Computed values

Compound, Symmetry, Case, Method, Remark, Surface energy σ [J/m^2]
Sr₁₅HgCo₈Nb₈O₄₈, "I4̄, #82", "(1 1 0) slab, NM calculation", r2SCAN+U, -, 1.3
Cs₂NaMoCl₆ double perovskite, -, (1 1 1) slab, r2SCAN+U+rVV10, -, 0.3
SrInBi₂, "P4/nmm, #129", (1 0 2) slab, r2SCAN+rVV10, -, 0.4
LaC₂IO₆, "C2/c, #15", (0 1 0) slab, r2SCAN+rVV10, -, 0.4
MgGa₂SiN₄, "Pmn2₁, #31", (2 3 0) slab, r2SCAN meta-GGA, -, 1.9
In₂SnS, "I4̄2d, #122", (2 1 1) slab, r2SCAN+rVV10, -, 0.6
brannerite-type MgV₂O₆, "C2/m, #12", (2 0 1̄) slab, r2SCAN meta-GGA, -, 0.8
NdNiSb, "F4̄3m, #216", "(1 0 0) slab, NM calculation", r2SCAN meta-GGA, may be polar, 1.1
Co₄Ir, "I4/m, #87", (1 2 0) slab, r2SCAN meta-GGA, -, 2.6
Ti₃WMo₂B₄, "Amm2, #38", (1 1 1) slab, r2SCAN meta-GGA, -, 3.4
Ni₃Pt₄Zn, "I4/mmm, #139", (1 1 2) slab, r2SCAN meta-GGA, -, 1.9
KTeF₅, "Pbcm, #57", (1 1 1) slab, r2SCAN+rVV10, -, 0.2
Cu₃AlS₄, "P4̄3m, #215", (2 1 0) slab, r2SCAN meta-GGA, -, 0.7
Ba₂BiGa₁₁O₂₀, "Cm, #8", (0 0 1) slab, r2SCAN meta-GGA, may be polar, 1.3
YZr₂N₃, "P3̄m1, #164", (011̄2) slab, DFT-LDA, -, 1.6
Li₅MgPb₃, "P6₃/mcm, #193", (101̄1) slab, r2SCAN meta-GGA, -, 0.6
Cd₅ZnO₆, "P31m, #157", (112̄0) slab, r2SCAN meta-GGA, -, 0.9
chalcopyrite ZnSiAs₂, -, (1 0 0) slab, r2SCAN+rVV10, -, 1.1
Ni₅CuSi₃, "P6₃/mcm, #193", "(101̄0) slab, NM calculation", r2SCAN meta-GGA, -, 1.7
Tl₂₄SrZn₇Cl₄₀, "I4̄m2, #119", (1 0 1) slab, r2SCAN meta-GGA, -, 0.2
La₁₂Ga₂₀O₄₇S, "P1, #1", (0 0 1) slab, r2SCAN meta-GGA, -, 1.2
Ag₁₃Ga₅, "Pm, #6", (2 0 1̄) slab, r2SCAN meta-GGA, -, 0.9
Mo4N3, P63/mmc, (10-10) surface, r2SCAN meta-GGA, -, 2.4
BaCu2O2, I41/amd, (100) surface, r2SCAN+rVV10, -, 0.8